{"formula": "(100)-oriented Pd₈Au surface", "sg": "I4/mmm", "case": "d_slab = 12.4 Å", "xc": "EAM (force field)", "surface energy [J/m²]": 1.71}
{"formula": "(110)-oriented Ta₂VFe surface", "sg": "Fm3̄m", "case": "d_slab = 4.3 Å", "xc": "MS0", "remark": "doubtful: it includes the strain energy of another functional's geometry", "surface energy [J/m²]": 2.73}
{"formula": "LuTaO₄ (lutetium tantalate)", "sg": "C2/m", "case": "(110) face, d_slab = 11.3 Å", "xc": "MS1", "remark": "doubtful: it includes the strain energy of another functional's geometry", "surface energy [J/m²]": 0.67}
{"formula": "(001)-oriented FeTeO₃F surface", "sg": "P2₁/c", "case": "d_slab = 18.5 Å", "xc": "PET-OMat-S (machine-learned potential)", "remark": "not the ground state", "surface energy [J/m²]": 1.22}
{"formula": "(112̄0)-oriented MgHg₂ZnS₄ surface", "sg": "R3m", "case": "d_slab = 6.0 Å", "xc": "HSE06 hybrid DFT", "surface energy [J/m²]": 0.36}
{"formula": "(101)-oriented Y₅CuGa₄ surface", "sg": "P4/mmm", "case": "d_slab = 13.7 Å", "xc": "SG4", "remark": "doubtful: it includes the strain energy of another functional's geometry", "surface energy [J/m²]": 1.44}
{"formula": "(110)-oriented YAu₄Sn surface", "sg": "P4/mmm", "case": "d_slab = 10.3 Å", "xc": "HSE06 hybrid DFT", "remark": "doubtful: it includes the strain energy of another functional's geometry", "surface energy [J/m²]": 0.64}
{"formula": "CoSi (cobalt monosilicide)", "sg": "Pnma", "case": "(100) face, d_slab = 5.3 Å", "xc": "DFT-LDA", "remark": "doubtful: it includes the strain energy of another functional's geometry", "surface energy [J/m²]": 3.34}
{"formula": "(110)-oriented CsCl-type LiTl surface", "case": "d_slab = 12.1 Å", "xc": "HSE06 hybrid DFT", "remark": "doubtful: it includes the strain energy of another functional's geometry", "surface energy [J/m²]": 0.55}
{"formula": "(001)-oriented TiGa₂ surface", "sg": "I4₁/amd", "case": "d_slab = 6.0 Å", "xc": "HSE06 hybrid DFT", "remark": "doubtful: it includes the strain energy of another functional's geometry", "surface energy [J/m²]": 1.42}
{"formula": "(010)-oriented Y₆Bi₅Te surface", "sg": "C2/m", "case": "d_slab = 19.8 Å", "xc": "DFT (PBEsol)", "surface energy [J/m²]": 1.09}
{"formula": "(101̄0)-oriented ScIn₂N₃ surface", "sg": "P3̄m1", "case": "d_slab = 8.5 Å", "xc": "SCAN+rVV10", "remark": "doubtful: it includes the strain energy of another functional's geometry", "surface energy [J/m²]": 2.89}
{"formula": "(100)-oriented MgHg₂Zn₂Te₅ surface", "sg": "I4̄m2", "case": "d_slab = 6.7 Å", "xc": "PBEsol+D3", "remark": "doubtful: it includes the strain energy of another functional's geometry", "surface energy [J/m²]": 0.46}
{"formula": "AlNbO4", "sg": "I41md", "case": "(100) surface, 9.7 Å film", "xc": "vdW-DF2", "remark": "doubtful: it includes the strain energy of another functional's geometry", "surface energy [J/m²]": 1.00}
{"formula": "(110)-oriented Ag₄CuZn₅ surface", "sg": "P4/mmm", "case": "d_slab = 8.3 Å", "xc": "PET-MAD-S 1.6 (machine-learned potential)", "surface energy [J/m²]": 1.04}
{"formula": "(101̄0)-oriented Mn₂Ga₂Si surface", "sg": "P3̄m1", "case": "d_slab = 10.4 Å", "xc": "vdW-DF-cx", "remark": "doubtful: it includes the strain energy of another functional's geometry", "surface energy [J/m²]": 2.05}
{"formula": "(100)-oriented Ba₂CdBi₂ surface", "sg": "Cmc2₁", "case": "d_slab = 10.0 Å", "xc": "HSE06 hybrid DFT", "surface energy [J/m²]": 0.59}
{"formula": "Cs2PdH4", "sg": "P42/mnm", "case": "(100) surface, 6.1 Å film", "xc": "WC", "surface energy [J/m²]": 0.18}
{"formula": "AgCuF6", "sg": "R-3", "case": "(11-20) surface, 5.2 Å film", "xc": "DFT (PBEsol)", "surface energy [J/m²]": 0.40}
{"formula": "MgCN2", "sg": "P63/mmc", "case": "(11-20) surface, 4.9 Å film", "xc": "r2SCAN meta-GGA", "surface energy [J/m²]": 0.90}
{"formula": "(101̄0)-oriented TiCu₂Al surface", "sg": "P6₃/mmc", "case": "d_slab = 3.5 Å", "xc": "DFT (PBEsol)", "surface energy [J/m²]": 2.40}
{"formula": "ScHfIrCu", "sg": "F-43m", "case": "(110) surface, 4.5 Å film", "xc": "HSE06 hybrid DFT", "remark": "doubtful: it includes the strain energy of another functional's geometry", "surface energy [J/m²]": 1.55}
{"formula": "(100)-oriented CsKS surface", "sg": "P4/nmm", "case": "d_slab = 7.6 Å", "xc": "DFT (PBEsol)", "surface energy [J/m²]": 0.27}
{"formula": "(101)-oriented Ba₂Ag₆As₅ surface", "sg": "I4/mmm", "case": "d_slab = 8.9 Å", "xc": "r2SCAN meta-GGA", "surface energy [J/m²]": 0.65}